DFT results

| formula | case | functional | remark | ¹⁷O QCC (C_Q) [MHz] |
|---|---|---|---|---|
| InGaZnO<sub>4</sub> in the amorphous phase | O atom (bonded to 1 In and 2 Ga; 3.13 Å from the defect) at an O vacancy (charge +2; the missing O was bonded to 2 Ga and 1 Zn; nearest metals Ga at 1.6 Å, Zn at 1.9 Å, Zn at 2.5 Å, Ga at 2.8 Å and Zn at 3.1 Å) | HSE06 on r²SCAN geometries | such values missed their lab check; a learned potential made the glass; includes a lasting rearrangement of the glass | 5.63 |